We ran r2SCAN+U on CrFeF6 (R-3, no. 148) and found that its rms displacement of Fe along c at 298 K is 0.068 Å, its u_rms,⊥c(Fe, 298 K) is 0.072 Å, its rms displacement of Cr along c at 298 K is 0.066 Å, its u_rms,⊥c(Cr, 298 K) is 0.069 Å, its rms displacement of F along c at 298 K is 0.103 Å and its u_rms,⊥c(F, 298 K) is 0.098 Å. We ran r2SCAN on LiSr3As2H (Pnma) and found that its r.m.s. amplitude of vibration of arsenic parallel to the a axis at 298 K is 0.092 Å, its square root of the b-axis mean-square displacement of As at 298 K is 0.091 Å, its rms displacement of As along c at 298 K is 0.103 Å, its r.m.s. amplitude of vibration of hydrogen parallel to the a axis at 298 K is 0.163 Å, its square root of the b-axis mean-square displacement of H at 298 K is 0.154 Å and its rms displacement of H along c at 298 K is 0.159 Å. When K2Co3V2O8(OH)2 (C2/m) is calculated with r2SCAN+U, the r.m.s. amplitude of vibration of potassium parallel to the a axis at 298 K is 0.115 Å, the square root of the b-axis mean-square displacement of K at 298 K is 0.143 Å, the rms displacement of K along c at 298 K is 0.103 Å, the r.m.s. amplitude of vibration of cobalt parallel to the a axis at 298 K is 0.093 Å, the square root of the b-axis mean-square displacement of Co at 298 K is 0.077 Å and the rms displacement of Co along c at 298 K is 0.080 Å. When Ni2MgTeO6 (P21/c, no. 14) is calculated with r2SCAN+U, the r.m.s. amplitude of vibration of tellurium parallel to the a axis at 298 K is 0.047 Å, the square root of the b-axis mean-square displacement of Te at 298 K is 0.052 Å, the rms displacement of Te along c at 298 K is 0.051 Å, the r.m.s. amplitude of vibration of oxygen parallel to the a axis at 298 K is 0.069 Å, the square root of the b-axis mean-square displacement of O at 298 K is 0.072 Å and the rms displacement of O along c at 298 K is 0.073 Å. When double perovskite OsInSr2O6 is calculated with r2SCAN, the r.m.s. amplitude of vibration of strontium parallel to the a axis at 298 K is 0.084 Å, the square root of the b-axis mean-square displacement of Sr at 298 K is 0.087 Å, the rms displacement of Sr along c at 298 K is 0.084 Å, the r.m.s. amplitude of vibration of indium parallel to the a axis at 298 K is 0.061 Å, the square root of the b-axis mean-square displacement of In at 298 K is 0.060 Å and the rms displacement of In along c at 298 K is 0.062 Å. We ran r2SCAN on V2O3(SeO4)2 (C2/c) and found that its r.m.s. amplitude of vibration of vanadium parallel to the a axis at 298 K is 0.079 Å, its square root of the b-axis mean-square displacement of V at 298 K is 0.089 Å, its rms displacement of V along c at 298 K is 0.096 Å, its r.m.s. amplitude of vibration of selenium parallel to the a axis at 298 K is 0.076 Å, its square root of the b-axis mean-square displacement of Se at 298 K is 0.083 Å and its rms displacement of Se along c at 298 K is 0.085 Å. We ran r2SCAN on La2Be2GeO7 (P-421m) and found that its rms displacement of O along c at 298 K is 0.075 Å and its u_rms,⊥c(O, 298 K) is 0.079 Å. When stannite ZnCu2SiS4 is calculated with r2SCAN, the rms displacement of Cu along c at 298 K is 0.115 Å, the u_rms,⊥c(Cu, 298 K) is 0.118 Å, the rms displacement of Zn along c at 298 K is 0.109 Å, the u_rms,⊥c(Zn, 298 K) is 0.102 Å, the rms displacement of Si along c at 298 K is 0.082 Å and the u_rms,⊥c(Si, 298 K) is 0.081 Å. We ran r2SCAN on inverse spinel Zn2SnO4 (Imma) and found that its r.m.s. amplitude of vibration of zinc parallel to the a axis at 298 K is 0.079 Å, its square root of the b-axis mean-square displacement of Zn at 298 K is 0.077 Å, its rms displacement of Zn along c at 298 K is 0.080 Å, its r.m.s. amplitude of vibration of tin parallel to the a axis at 298 K is 0.068 Å, its square root of the b-axis mean-square displacement of Sn at 298 K is 0.053 Å and its rms displacement of Sn along c at 298 K is 0.061 Å. We ran r2SCAN on BiP3O9 (P21/c) and found that its r.m.s. amplitude of vibration of bismuth parallel to the a axis at 298 K is 0.085 Å, its square root of the b-axis mean-square displacement of Bi at 298 K is 0.089 Å, its rms displacement of Bi along c at 298 K is 0.081 Å, its r.m.s. amplitude of vibration of phosphorus parallel to the a axis at 298 K is 0.093 Å, its square root of the b-axis mean-square displacement of P at 298 K is 0.083 Å and its rms displacement of P along c at 298 K is 0.082 Å. When Ir2SrB2 (Fddd, no. 70) is calculated with r2SCAN, the r.m.s. amplitude of vibration of strontium parallel to the a axis at 298 K is 0.078 Å, the square root of the b-axis mean-square displacement of Sr at 298 K is 0.072 Å, the rms displacement of Sr along c at 298 K is 0.095 Å, the r.m.s. amplitude of vibration of iridium parallel to the a axis at 298 K is 0.060 Å, the square root of the b-axis mean-square displacement of Ir at 298 K is 0.056 Å and the rms displacement of Ir along c at 298 K is 0.058 Å. We ran r2SCAN on Ta4SrO11 (P6322, no. 182) and found that its rms displacement of Sr along c at 298 K is 0.071 Å, its u_rms,⊥c(Sr, 298 K) is 0.077 Å, its rms displacement of Ta along c at 298 K is 0.053 Å, its u_rms,⊥c(Ta, 298 K) is 0.072 Å, its rms displacement of O along c at 298 K is 0.076 Å and its u_rms,⊥c(O, 298 K) is 0.087 Å.